* orthorhombic Al₃AsP₂(100) surface (space group Pmn2₁), 5.9 Å thick film: HSE06@PBE electron affinity 4.9 eV
* cinnabar mercury telluride(101̄0) surface, 15.1 Å thick film: PBE electron affinity 4.3 eV [lab value: HgTe (F-43m): electron affinity = 5.5 eV]
* trigonal ordered Mg₀.₅Cd₀.₅S₀.₅Se₀.₅(112̄0) surface (space group P3m1), 12.5 Å thick film: MS2 electron affinity 3.8 eV
* rhombohedral ordered In₀.₅Ga₀.₅Se (space group R3m), free-standing 2D crystal, number of layers: 2: SCAN (remark: doubtful) electron affinity 4.3 eV
* Al2PAs (space group R3m), (11-20) surface, 11.8 Å film: PBE electron affinity 4.5 eV
* wurtzite cadmium telluride(101̄0) surface (space group P6₃mc), 16.2 Å thick film: HSE06 electron affinity 3.9 eV [lab value: CdTe (zinc blende, F-43m): electron affinity = 4.28 eV (300 K)]
* Sn3GeS4Se4 (space group P3m1), sheet, 2 layers: vdW-DF-C09 (remark: doubtful) electron affinity 5.9 eV
* monoclinic ordered InP₀.₅As₀.₂₅Sb₀.₂₅(010) surface (space group Cm), 4.3 Å thick film: PBEsol electron affinity 3.6 eV
* Ba2ZrS4 (space group I4/mmm), (100) surface, 4.9 Å film: PBEsol electron affinity 3.1 eV
* monoclinic BrINbO (space group C2), free-standing 2D crystal, number of layers: 2: HSE06@PBE electron affinity 4.2 eV
* rhombohedral GST124 (GeSb₂Te₄) (space group R3m), free-standing 2D crystal, 1 monolayer: optB88-vdW (remark: doubtful) electron affinity 4.8 eV
* rutile-type CaBr2 (space group P42/mnm), (001) surface, 6.6 Å film: PBE electron affinity 2.2 eV